First-principles data

[r²SCAN+D3(BJ)] ZnCdAl2Ga2O8 [C2/m]: mixing energy relative to ZnCdGa4O8 and ZnCdAl4O8 in the C2/m structure = 14.26 meV/atom